Computed values

SnSiGe2 (Pm) (+2% uniaxial strain along [001]) was studied in GFN1-xTB (tight binding), where its mean atomic volume equals 25 A^3/atom.

tetragonal Li4In2SbAs (P4/mmm, no. 123) was studied in DFT (PBEsol), where its mean atomic volume equals 19 A^3/atom.